Calculated properties

crystal & space group & case & method & calculated bandgap energy [eV] & measured \\
\hline
BN & Fmm2 & +4.5% shear strain between [001] and [100] & B3LYP & 5.10 & unstrained BN (hexagonal, P63/mmc): band gap = 6.4 eV (approximate) \\